DFT results

At the AMSET (r²SCAN's bands fitted to HSE06's, without spin-orbit coupling) level, alpha-TiNBr (Pmmn) (temperature: 300, bands: hse06, carriers: electrons, doping: 19) shows an electron mobility at 300 K (AMSET) of 154 cm²/(V s), a second-best-axis μn at 300 K computed with AMSET of 189 cm²/(V s), a Fröhlich scattering fraction for electrons in the impurity-free crystal at 300 K of 93 %, an inverse electron lifetime due to polar phonons in the impurity-free crystal at 300 K of 22.5 per ps, an AMSET-calculated mobility at 300 K for an electron concentration of 10¹⁹ cm⁻³ of 111 cm²/(V s) and an electrical conductivity at an electron concentration of 10¹⁹ cm⁻³ and 300 K (AMSET) of 177 S/cm. According to r²SCAN+U, the copper beryllium cobalt oxide CuBe2CoO4 (No. 164) has a bulk modulus B of 212 GPa. According to DFT-r2SCAN, Y2BiS (R-3m) has a bulk modulus B of 74 GPa. At the DFT-r2SCAN level, the lithium calcium scandium oxide Li2Ca6Sc4O11 (No. 47) shows a bulk modulus B of 124 GPa. At the DFT-HSE06 level, AlGaAuCuTe4 (No. 82) shows a ΔEf of -0.42 eV per atom. According to r²SCAN+rVV10, the magnesium beryllium phosphide MgBe2P2 (No. 164) has a volume per atom of 14.2 Å3/atom. According to DFT-HSE06, Sr8Bi4OF2 (I4/mmm) has a computed Eg (direct) of 1.44 eV. At the r²SCAN+rVV10 level, BiSiSe2 (R-3m) shows a bulk modulus B of 65 GPa.